DFT results

HISS predicts that an O vacancy with added 2 F near the interface of Si4O5N2 on Si(001) (0.6 Å into the Si from interface 2) (remark: one site in one model; shallow levels aren't counted) has a stable charge q for E_V ≤ E_F ≤ E_C of Si of 0.00 e. TASK predicts that an O vacancy with added S near the interface of HfO2/SiO2 on Si(001) (in amorphous SiO2, 0.1 Å from interface 1, where the upper (001) face of Si meets SiO2) (remark: one site in one model; shallow levels aren't counted; includes a wider rearrangement of the stack) has a stable charge q for E_V ≤ E_F ≤ E_C of Si of 0.00 e. HSE predicts that interstitial O in the SiO2/Si(111) interface region (0.7 Å deep in the Si from interface 1, bonds to 2 Si at charge 0 vs. 2 Si at charge -2) (remark: one site in one model; shallow levels aren't counted) has a stable charge q for E_V ≤ E_F ≤ E_C of Si of 0.00 e.